## CuCoO2 (P4_2/mmc), (1 0 1) surface
r2SCAN+U results
E_vac − E_VBM: 5.70 eV